Calculated properties

DFT-r2SCAN run on trigonal Fe2Si (P-3m1) (remark: doubtful) finished: net magnetic moment μ = 0.7 μ_B/atom
DFT-PBEsol run on trigonal In3Al3As2Sb4 (P3m1) finished: bulk modulus = 51 GPa
HSEsol run on triclinic CoSnCl5F (P1) finished: theoretical energy band gap = 3.4 eV
DFT (LDA) run on monoclinic In2AlGaO6 (Cm) (remark: doubtful) finished: harmonic mean of the directional hole effective masses = 1.554 m0
DFT-PBEsol run on tetragonal Mg3BN3 (P4/mmm) finished: lowest q = 0 optical phonon frequency ν_opt (minus sign if imaginary) = 144.9 cm-1
Stillinger-Weber (force field) run on tetragonal Zn4SSe2Te (I-42m) finished: mean atomic volume = 24 Å³ per atom
HSE12s run on Ti5Cr (Cmmm) (remark: without LO-TO splitting) finished: top zone-centre optical mode = 322 cm-1
PET-MAD-S 1.6 (machine-learned potential) run on cubic TaNi5 (F-43m), uniaxially strained by +2.4% along [111], zero transverse strain finished: lowest q = 0 optical phonon frequency ν_opt (minus sign if imaginary) = 95.17 cm-1